Q: What does TASK on r2SCAN geometries give for hexagonal ZnO (P63mc) in which Ti substitutes for 1.39% of the Zn (dopant concentration 5.9×10²⁰ cm⁻³) (periodic dopants in charge state q = 0, undoped lattice parameters from r2SCAN, w/o SOC) (remark: not checked against measurements)?
A: The zone-folding-corrected Fermi velocity ratio vF(doped)/vF(undoped band) is 0.97, the unfolded-band spectral weight at kF is 94 %, the proportion of the band's wavefunction weight on Ti sites at E = EF is 3.2 % and the replaced-atom character of the undoped band at the Fermi surface is 0.6 %.

Q: What does HSE06 on r2SCAN geometries give for 3C-SiC (space group F-43m) doped with 1.5×10²¹ cm⁻³ Mn occupying 3.12% of the C sites (periodic neutral doping, host r2SCAN lattice, single mirror plane at the site, without spin-orbit coupling) (remark: not checked against measurements; another form is close in energy, and other methods may prefer it)?
A: The CB velocity ratio (doped/undoped, corrected for zone folding, at the EF expected for 1 e⁻ per dopant) is 0.81, the fraction of spectral weight remaining in the unfolded conduction band at the one-electron-per-dopant filling level is 77 %, the fraction of conduction-band weight on manganese at the level one electron per dopant would fill to is 13 % and the CB weight on replaced host atom (undoped, at EF for n = N_dopant) is 0.9 %.

Q: What does LAK on r2SCAN geometries give for bulk AlAs (F-43m) in which 1.56% of the aluminum sites are occupied by beryllium (impurity density 3.4×10²⁰ cm⁻³) (periodic dopants in charge state q = 0, undoped lattice parameters from r2SCAN, w/o SOC) (remark: not checked against measurements)?
A: The zone-folding-corrected Fermi velocity ratio vF(doped)/vF(undoped band) is 0.98, the unfolded-band spectral weight at kF is 95 %, the proportion of the band's wavefunction weight on Be sites at E = EF is 0.9 % and the replaced-atom character of the undoped band at the Fermi surface is 0.3 %.

Q: What does r2SCAN meta-GGA give for the Ia-3 phase of In2O3 in which selenium substitutes for 6.25% of the indium atoms (1.9×10²¹ dopants per cm³) (ordered neutral dopants, site CN = 6 (O neighbors), undoped-host lattice (r2SCAN), site sym. 1, w/o SOC) (remark: not checked against measurements; another form is close in energy, and other methods may prefer it)?
A: The zone-folding-corrected Fermi velocity ratio vF(doped)/vF(undoped band) is 0.88, the unfolded-band spectral weight at kF is 84 %, the proportion of the band's wavefunction weight on Se sites at E = EF is 3.1 % and the replaced-atom character of the undoped band at the Fermi surface is 3.4 %.

Q: What does HSE06 on r2SCAN geometries give for 3C-SiC (space group F-43m) doped with 1.5×10²¹ cm⁻³ Be occupying 3.12% of the Si sites (periodic doping, neutral charge state, lattice vectors held at pristine r2SCAN values, 3m symmetry at the dopant, SOC off) (remark: not checked against measurements; another form is close in energy, and other methods may prefer it; its carriers are neither clearly free nor bound)?
A: The ratio of doped to undoped valence-band velocity, folding-corrected, at the level for one hole per dopant is 0.98, the fraction of spectral weight preserved in the unfolded valence band at the energy that one hole per impurity atom would reach is 81 %, the Be-projected weight of the valence band at the energy reached by one hole per dopant is 4.4 % and the undoped-host share of the valence band on the replaced atom at the Fermi level for one hole per dopant is 0.9 %.

Q: What does r2SCAN meta-GGA give for Sn-doped diamond (Fd-3m) with [Sn] = 5.5×10²¹ cm⁻³ (3.12 at.% on C sites) (periodic dopants in charge state q = 0, undoped lattice parameters from r2SCAN, w/o SOC) (remark: not checked against measurements)?
A: The CB velocity ratio (doped/undoped, corrected for zone folding, at the EF expected for 1 e⁻ per dopant) is 0.93, the fraction of spectral weight remaining in the unfolded conduction band at the one-electron-per-dopant filling level is 78 %, the fraction of conduction-band weight on tin at the level one electron per dopant would fill to is 7.8 % and the CB weight on replaced host atom (undoped, at EF for n = N_dopant) is 3.1 %.

Task: estimate the TASK on r2SCAN geometries result for ZnO:Ge (P63mc, [Ge] = 1.2×10²¹ cm⁻³, 2.78% of Zn sites) (periodic doping, neutral charge state, lattice vectors held at pristine r2SCAN values, 3m symmetry at the dopant, SOC off) (remark: not checked against measurements; another form is close in energy, and other methods may prefer it).
Answer: zone-folding-corrected Fermi velocity ratio vF(doped)/vF(undoped band) 0.99, unfolded-band spectral weight at kF 89 %, proportion of the band's wavefunction weight on Ge sites at E = EF 4.9 % and replaced-atom character of the undoped band at the Fermi surface 1.2 %

Task: estimate the TASK on r2SCAN geometries result for Mg-doped GaAlAs2 (P-4m2, 6.25% of Ga sites substituted, 6.8×10²⁰ cm⁻³) (ordered alloy supercell, periodic charge-neutral doping, pristine r2SCAN lattice constants, SOC not included) (remark: not checked against measurements).
Answer: zone-folding-corrected Fermi velocity ratio vF(doped)/vF(undoped band) 0.95, unfolded-band spectral weight at kF 95 %, proportion of the band's wavefunction weight on Mg sites at E = EF 0.5 % and replaced-atom character of the undoped band at the Fermi surface 0.9 %

Q: What does r2SCAN meta-GGA give for InGaZnO4 in the R3m structure with 11.1% Ta occupancy of the Zn positions (dopant density 1.4×10²¹ cm⁻³) (crystal with separate Ga and Zn layers, neutral dopants in a periodic supercell, undoped r2SCAN lattice parameters, Cs site symmetry, without SOC) (remark: not checked against measurements; another form is close in energy, and other methods may prefer it)?
A: The zone-folding-corrected Fermi velocity ratio vF(doped)/vF(undoped band) is 1, the unfolded-band spectral weight at kF is 95 %, the proportion of the band's wavefunction weight on Ta sites at E = EF is 1.6 % and the replaced-atom character of the undoped band at the Fermi surface is 1.1 %.

Q: What does LAK on r2SCAN geometries give for bulk InP (F-43m) in which 1.56% of the indium sites are occupied by yttrium (impurity density 3.1×10²⁰ cm⁻³) (periodic impurity array (q = 0), undoped r2SCAN+rVV10 latt. params., w/o SOC) (remark: not checked against measurements)?
A: The CB velocity ratio (doped/undoped, corrected for zone folding, at the EF expected for 1 e⁻ per dopant) is 0.98, the fraction of spectral weight remaining in the unfolded conduction band at the one-electron-per-dopant filling level is 95 %, the fraction of conduction-band weight on yttrium at the level one electron per dopant would fill to is 1.4 % and the CB weight on replaced host atom (undoped, at EF for n = N_dopant) is 0.9 %.

Task: estimate the HSE06 on r2SCAN geometries result for cubic BN (F-43m) containing 2.7×10²¹ cm⁻³ substitutional Be on B sites (3.12% site fraction) (periodic dopants in charge state q = 0, undoped lattice parameters from r2SCAN, w/o SOC) (remark: not checked against measurements).
Answer: zone-folding-corrected Fermi velocity ratio vF(doped)/vF(undoped band) 0.98, unfolded-band spectral weight at kF 89 %, proportion of the band's wavefunction weight on Be sites at E = EF 2.7 % and replaced-atom character of the undoped band at the Fermi surface 0.5 %

Q: What does LAK on r2SCAN geometries give for bulk SiGe (F-43m) in which 3.12% of the silicon sites are occupied by vanadium (impurity density 7.3×10²⁰ cm⁻³) (ordered alloy supercell, periodic charge-neutral doping, pristine r2SCAN lattice constants, SOC not included) (remark: not checked against measurements; the mass is rough, as the band is strongly mixed)?
A: The zone-folding-corrected Fermi velocity ratio vF(doped)/vF(undoped band) is 0.73.

Q: What does LAK on r2SCAN geometries give for Si_Zn-doped Zn2SnO4 (P4122) at 6.25% site fraction, 1.5×10²¹ Si/cm³ (ordered neutral dopants, site CN = 4 (O neighbors), undoped-host lattice (r2SCAN), site sym. 2, w/o SOC) (remark: not checked against measurements; another form is close in energy, and other methods may prefer it)?
A: The zone-folding-corrected Fermi velocity ratio vF(doped)/vF(undoped band) is 0.96, the unfolded-band spectral weight at kF is 94 %, the proportion of the band's wavefunction weight on Si sites at E = EF is 1.1 % and the replaced-atom character of the undoped band at the Fermi surface is 1.8 %.

Task: estimate the r2SCAN meta-GGA result for AlAs (F-43m) with 6.25% of the Al atoms replaced by Mg (1.4×10²¹ cm⁻³) (periodic dopants in charge state q = 0, undoped lattice parameters from r2SCAN, w/o SOC) (remark: not checked against measurements).
Answer: zone-folding-corrected Fermi velocity ratio vF(doped)/vF(undoped band) 0.92, unfolded-band spectral weight at kF 76 %, proportion of the band's wavefunction weight on Mg sites at E = EF 1.6 % and replaced-atom character of the undoped band at the Fermi surface 1.1 %

Q: What does LAK on r2SCAN geometries give for InP (F-43m) with B on 6.25% of the In sites (1.2×10²¹ cm⁻³) (periodic array of neutral dopants, at the undoped r2SCAN+rVV10 lattice, no spin-orbit coupling) (remark: not checked against measurements)?
A: The CB velocity ratio (doped/undoped, corrected for zone folding, at the EF expected for 1 e⁻ per dopant) is 0.92, the fraction of spectral weight remaining in the unfolded conduction band at the one-electron-per-dopant filling level is 63 %, the fraction of conduction-band weight on boron at the level one electron per dopant would fill to is 6.4 % and the CB weight on replaced host atom (undoped, at EF for n = N_dopant) is 3.6 %.

Q: What does r2SCAN meta-GGA give for crystalline InGaZnO4 (R3m) containing 4.9×10²⁰ cm⁻³ of substitutional Sn on 4% of the Zn positions (Ga and Zn on separate crystal planes, periodically arranged neutral dopants, cell fixed to the undoped r2SCAN one, spin-orbit interaction omitted) (remark: not checked against measurements; the mass is rough, as the band is strongly mixed)?
A: The zone-folding-corrected Fermi velocity ratio vF(doped)/vF(undoped band) is 1.14.